DFT results

At the r2SCAN level, W substituting for Ta in K3HfTa2O9 (P-3m1) (1 in 6) shows a DOS near EF (about ±0.4 eV) of 0.360 states/eV per atom.

At the PBEsol level, neutral calcium on the cobalt site (CaCo) in Ca2CoNi3P4 (P-4m2) (40-atom cell) (remark: doubtful) shows a net magnetic moment of the simulation cell (spin only) of 1.449 μB.

According to PBEsol, a neutral vanadium self-interstitial in F6NaSrV (P312) (27-atom cell, from the pure elements) has a formation energy of 2.75 eV.

According to r2SCAN, Ag substituting for Rh in LaRhSn2 (R-3m) (1 in 8) has a DOS near EF (about ±0.4 eV) of 0.466 states/eV per atom.

At the PBEsol level, a slab model of the (100) surface of Ag5Al3 (about 9 Å thick ({103} on the underlying tetragonal axes), with Au for the outermost Ag) shows an avg. NN distance rNN of 2.652 Å, a thickness d from the bottommost to the topmost atom of 8.277 Å and a distance from a substituted site to the nearest host atom in the film of 2.570 Å.

At the PBEsol level, the neutral molybdenum vacancy (VMo) in AlMo2 (P-3m1) (27-atom cell) shows a DOS near EF (about ±0.4 eV) of 0.537 states/eV per atom.

At the r2SCAN+rVV10 level, MoRu4Al3 (I4/mmm) shows a DOS near EF (about ±0.4 eV) of 0.435 states/eV per atom.

According to PBEsol, Ca2MnV2O8 (C2/m) has a volume per atom of 11.5 Å³ per atom.

At the rVV10 level, rhenium replacing titanium (ReTi) in L12 Rh3Ti (25% Re) shows a DOS near EF (about ±0.4 eV) of 0.698 states/eV per atom.

At the PBEsol level, Hf2Sn (I4/mcm) shows a formation energy of -0.35 eV/atom.

According to PET-OMAD-S (machine-learned potential), Ge3In4PbTe4 (Pm) (remark: doubtful: it includes the strain energy of another functional's geometry) has a formation energy of -0.13 eV/atom.

According to r2SCAN, the neutral carbon vacancy (VC) (next to 2 Ta and 4 Ti) in C4Ta3Ti5 (R3m) (24-atom cell, from the pure elements) has a formation energy of 2.94 eV.